compound & space group & theory & theoretical smallest direct gap [eV] \\
\hline
GaAl6BN8 & F-43m & WC & 3.134 \\